Calculated properties

When B-doped Si (Fd-3m, 2.3×10²⁰ cm⁻³, 0.463 at.% substitutional B) (periodic array of neutral dopants, at the undoped r2SCAN lattice, no spin-orbit coupling) is calculated with TASK on r²SCAN geometries (remark: not checked against measurements), the Fermi level position below the valence band maximum of the undoped host at the same hole concentration with a jellium background is 0.133 eV. We ran TASK on r²SCAN geometries on Si3Ge (space group P-4m2) in which Al replaces 3.12% of the Ge atoms (3.8×10²⁰ cm⁻³) (ordered alloy, periodic array of neutral dopants, at the undoped r2SCAN lattice, no spin-orbit coupling) (remark: not checked against measurements) and found that its Fermi level position below the valence band maximum of the undoped host at the same hole concentration with a jellium background is 0.209 eV. We ran r²SCAN on Al-doped Ge (Fd-3m, 6.8×10²⁰ cm⁻³, 1.56 at.% substitutional Al) (periodic array of neutral dopants, at the undoped r2SCAN lattice, no spin-orbit coupling, conduction band edge taken at L) (remark: not checked against measurements) and found that its energy difference between the valence band edge and the Fermi level (Ev − EF) is 0.317 eV and its E_CBM − EF is 0.758 eV. When 1.0×10²¹ cm⁻³ Al-doped SiC (polytype 4H, P63mc, Si-site dopant fraction 2.08%) (periodic array of neutral dopants, site beside 4 C (hexagonal), at the undoped r2SCAN lattice, site symmetry 3m, no spin-orbit coupling) is calculated with LAK on r²SCAN geometries (remark: not checked against measurements; another form is close in energy, and other methods may prefer it), the Fermi level depth below the valence band maximum (undoped host, rigid-band approximation, same hole concentration) is 0.165 eV and the g(EF) of the undoped host in the rigid-band model at equal hole concentration is 9.2e+21 per eV per cm³.